Simulation summary

the intermediate in the aqueous cleavage of the Si-N bond of Si(OH)3-NHSi(OH)3 (a cluster model of silicon nitride) by HF with H3PO4 (3 further explicit waters, etchant at 1 mol/L, its parts already together, associative path; at this point: adduct) was studied in ωB97M-V/SMD//B3LYP-D4, where its bond order (Wiberg) of the Si–N linkage to the departing fragment equals 0.38, its central Si atomic charge (IAO) equals 1.90 e, its intrinsic atomic orbital (IAO) charge of the departing nitrogen equals -0.97 e and its WBI(Si–F, new bond) equals 0.47. the first transition state in the aqueous cleavage of the Si-N bond of Si(NH2)2(OH)-N(SiH3)2 (a cluster model of silicon nitride) by two HF (3 further explicit waters, etchant at 1 mol/L, its parts already together, associative path; at this point: Si-F forms and H transfer) was studied in ωB97M-V/SMD//B3LYP-D4, where its bond order (Wiberg) of the Si–N linkage to the departing fragment equals 0.75, its central Si atomic charge (IAO) equals 1.79 e, its intrinsic atomic orbital (IAO) charge of the departing nitrogen equals -1.33 e and its Wiberg bond order of the Si–F bond being formed equals 0.16. Within ωB97M-V/SMD//B3LYP-D4, the 2nd intermediate of F⁻ cleaving the Si–N bond of SiF3–N(SiH3)2 (cluster model, silicon nitride) in aqueous solution (6 further explicit waters, etchant at 1 mol/L, associative path; at this point: adduct) is found to have a bond order (Wiberg) of the Si–N linkage to the departing fragment of 0.60, a central Si atomic charge (IAO) of 1.93 e, an intrinsic atomic orbital (IAO) charge of the departing nitrogen of -1.33 e and a WBI(Si–O, new bond) of 0.39. the intermediate in the aqueous cleavage of the Si-N bond of Si(NHSiH3)2(NH2)-NH2 (a cluster model of silicon nitride) by HF with H3PO4 (3 further explicit waters, etchant at 1 mol/L, its parts already together, associative path; at this point: adduct) was studied in ωB97M-V/SMD//B3LYP-D4, where its bond order (Wiberg) of the Si–N linkage to the departing fragment equals 0.54, its central Si atomic charge (IAO) equals 1.78 e, its intrinsic atomic orbital (IAO) charge of the departing nitrogen equals -0.78 e and its WBI(Si–F, new bond) equals 0.47. the first TS of aqueous HF2⁻/NH4⁺-mediated Si-N bond cleavage in the silicon nitride model cluster Si(NHSiH3)2(NH2)-NHSiH3 (3 further explicit waters, etchant at 1 mol/L, its parts already together, associative path; at this point: Si-F forms) was studied in ωB97M-V/SMD//B3LYP-D4, where its bond order (Wiberg) of the Si–N linkage to the departing fragment equals 0.72, its central Si atomic charge (IAO) equals 1.75 e, its intrinsic atomic orbital (IAO) charge of the departing nitrogen equals -1.19 e and its Wiberg bond order of the Si–F bond being formed equals 0.17. the second saddle point on the pathway for aqueous-phase Si–N cleavage by HF in a Si(NH2)2(OH)–NHSiH3 cluster representing silicon nitride (2 further explicit waters, etchant at 1 mol/L, associative path; at this point: H transfer) was studied in ωB97M-V/SMD//B3LYP-D4, where its bond order (Wiberg) of the Si–N linkage to the departing fragment equals 0.74, its central Si atomic charge (IAO) equals 1.77 e and its intrinsic atomic orbital (IAO) charge of the departing nitrogen equals -1.19 e. the third transition state in the aqueous cleavage of the Si-N bond of Si(OH)2F-NHSiH3 (a cluster model of silicon nitride) by F⁻ with NH4⁺ (3 further explicit waters, etchant at 1 mol/L, its parts already together, associative path; at this point: Si-N breaks and H transfer) was studied in ωB97M-V/SMD//B3LYP-D4, where its bond order (Wiberg) of the Si–N linkage to the departing fragment equals 0.13, its central Si atomic charge (IAO) equals 2.00 e and its intrinsic atomic orbital (IAO) charge of the departing nitrogen equals -0.99 e. Within ωB97M-V/SMD//B3LYP-D4, the first intermediate in the aqueous cleavage of the Si-N bond of Si(NH2)2(OH)-NHSiH3 (a cluster model of silicon nitride) by H3PO4 (no further explicit waters, etchant at 1 mol/L, associative path; at this point: adduct) is found to have a bond order (Wiberg) of the Si–N linkage to the departing fragment of 0.79, a central Si atomic charge (IAO) of 1.80 e and an intrinsic atomic orbital (IAO) charge of the departing nitrogen of -1.19 e.